At the r²SCAN level, BaZrTiO5 (C2/c) shows a mean distance between the titanium site and the 4 closest atoms of 1.830 Å. According to r²SCAN, LaAlTiO5 (C2/c) has a mean distance between the titanium site and the 4 closest atoms of 1.812 Å.